| Formula | Case | Method | Remark | E$_{B}$(Ge 3d5/2) (adsorbate-free surface E$_{vac}$ = 0, calibrated to one experimental line) [eV] | Ge 3d5/2 BE shift from the substrate signal [eV] |
|---|---|---|---|---|---|
| bare Ge(100) in the p(2×2) buckled-dimer reconstruction | surface Ge atom (bonded to 3 Ge, and to N of the adsorbate; 0.5 Å below the adsorbate-free surface's top heavy atom; one of 2 alike) beside the adsorbed product of the step Ti(NMe2)4 → Ti(NMe2)3* + NMe2*, coverage 0.78 per nm² | HSE06 ΔSCF on r²SCAN+rVV10 geometries | its lab check passed, but had no case like this; a 3p hole stands in for the 3d one; the product may have lower forms | 33.93 | 0.10 |